Calculated properties

When SrTiO3(110) [Pm-3m] on ScAlN2(010) [Pmc2_1] [wurtzite (10-10)], coincidence cell 2 is calculated with r²SCAN+rVV10, the work of separation is 1.48 J/m², the shortest nearest-neighbour distance across the interface is 1.94 angstrom and the potential step due to the interface dipole is 0.479 eV.

We ran r²SCAN+rVV10 with HSE06 band edges on InGaZnO4(11-20) [R3m] covered by NbAu2(10-10) [P6/mmm] (remark: this method failed a lab check: a barrier's change between two metals on one substrate) and found that its n-type Schottky barrier is -0.0710 eV and its p-type Schottky barrier is 3.06 eV.

We ran r²SCAN+rVV10 with HSE06 band edges on WSSe monolayer (Se side down) supported on Mo(100) (remark: this method failed a lab check: a barrier's change between two contacts, against spectra) and found that its n-type Schottky barrier is 0.791 eV and its p-type Schottky barrier is 1.14 eV.

We ran r²SCAN+rVV10 with HSE06 band edges on thortveitite-structured Sc2Si2O7(110) with a Bi(0001) overlayer and found that its n-type Schottky barrier is 2.15 eV.

When YSi2(001) [I4_1/amd] on CuAlTe2(001) [I-42d] is calculated with r²SCAN+rVV10, the shortest nearest-neighbour distance across the interface is 2.30 angstrom.

When P63/mmc Tl(10-10) on I41/amd HfSiO4(100) is calculated with r²SCAN+rVV10, the shortest nearest-neighbour distance across the interface is 2.73 angstrom and the potential step due to the interface dipole is -0.522 eV.

We ran r²SCAN+rVV10 on NbSi2(0001) [P6_222] on As2S3(010) [P2_1/c] and found that its shortest nearest-neighbour distance across the interface is 2.30 angstrom and its potential step due to the interface dipole is -0.912 eV.

When Fd-3m PrPt2(110) on P4/mmm TaRu(101) is calculated with r²SCAN+rVV10, the work of separation is 3.72 J/m², the shortest nearest-neighbour distance across the interface is 2.47 angstrom and the contact potential difference is -1.29 eV.

We ran r²SCAN on AlIr on amorphous Al2O3 (remark: a learned potential made the glass; this method failed a lab check: effective work function on HfO₂) and found that its effective work function (EWF) is 4.17 eV.

When Nb2Ti2BaO6 (P4/mmm, tetragonal) is calculated with r²SCAN, the density is 6.19 g/cm³, the decomposition energy (negative if stable) is 19 meV/atom, the cohesive energy of the solid is 6.61 eV per atom and the total DOS at the Fermi energy is 0.16 per eV per atom.

When F-43m InAs(100) on Amm2 La4O4Se3(100) is calculated with r²SCAN+rVV10 with HSE06 band edges, the band offset VBM(InAs) − VBM(La4O4Se3) is 1.40 eV and the band offset CBM(InAs) − CBM(La4O4Se3) is -0.533 eV.

When WB2(0001) [P6_3/mmc] on TlInSe2(100) [I4/mcm] is calculated with r²SCAN+rVV10, the shortest nearest-neighbour distance across the interface is 2.53 angstrom and the potential step due to the interface dipole is -0.0398 eV.